Computed values

| Crystal | Symmetry | Theory | Resistivity times mean free path, ρλ (along c) [10⁻¹⁶ Ω m²] |
|---|---|---|---|
| Ti₂Se | P4/nmm | r²SCAN | 236.0 |
| LaZn4 | I4/mmm | r²SCAN | 12.57 |